Calculated properties

AgIn3Sb2Te2 [Cmm2], (001) surface; r2SCAN+rVV10; γ_surf: 0.50 J/m^2
ScGaO3 [P63cm], (11-20) surface; r2SCAN meta-GGA; γ_surf: 1.12 J/m^2
TlCuHfS3 [Cmcm], (010) surface; r2SCAN+rVV10; γ_surf: 0.34 J/m^2
AgCu2Y2 [P4/mbm], (110) surface plane; r2SCAN+rVV10; γ_surf: 1.41 J/m^2
Li2CuO2 [Immm], (103) surface; r2SCAN meta-GGA; γ_surf: 0.85 J/m^2
As3GeInZn [C2221], (101) surface plane; r2SCAN meta-GGA; γ_surf: 0.64 J/m^2
Y8NbPd7Bi8 [F-43m], (100) surface; r2SCAN meta-GGA; γ_surf: 1.01 J/m^2
Nb2Sn [I4/mmm], (110) surface plane; r2SCAN meta-GGA; γ_surf: 1.66 J/m^2
Er2FeGa8 [P4/mmm], (112) surface plane; r2SCAN meta-GGA; γ_surf: 1.15 J/m^2
Ti3Cu [P4/mmm], (111) surface; r2SCAN meta-GGA; γ_surf: 2.09 J/m^2
N6O14Pd [P21/c], (10-2) surface plane; r2SCAN+rVV10 (remark: perhaps lowered by a distortion); γ_surf: 0.19 J/m^2
Al6TiW [P4/mmm], (112) surface plane; r2SCAN meta-GGA; γ_surf: 1.60 J/m^2
LiPbInO4 [Imma], (110) surface; r2SCAN+rVV10; γ_surf: 1.01 J/m^2
CdIn2Se4 [I-42m], (101) surface plane; r2SCAN+rVV10; γ_surf: 0.61 J/m^2
Nd2O4Pt [Cmce], (111) surface plane; r2SCAN meta-GGA (remark: may be polar); γ_surf: 1.30 J/m^2
Te3Zr2 [R-3], (0001) surface plane; r2SCAN+rVV10; γ_surf: 0.75 J/m^2